Calculated properties

Q: What does r2SCAN give for RuO2 in No. 136 (rutile-type structure, in tension along [100], other stresses relaxed) (remark: run without spin, though a magnetic state lies lower at the highest stress; past the first instability in r2SCAN)?
A: The energy relative to the unstrained structure at 32.5% tensile strain is 489.8 meV per atom.